a-InGaZnO₄ (low density, 5.24 g/cc), O atom (bonded to 2 In and 1 Ga; to 1 In, 1 Ga and 1 Zn without the defect; 3.23 Å from the defect) at an O vacancy holding one H (charge +1; as H on metal; the missing O was bonded to 2 In and 2 Zn; nearest metals In at 2.2 Å, Zn at 2.3 Å, Zn at 3.2 Å, In at 3.3 Å and Ga at 3.5 Å) by HSE06 on r2SCAN geometries (remark: such values missed their lab check; a learned potential made the glass; includes a lasting rearrangement of the glass) => quadrupole coupling C_Q of ¹⁷O 4.70 MHz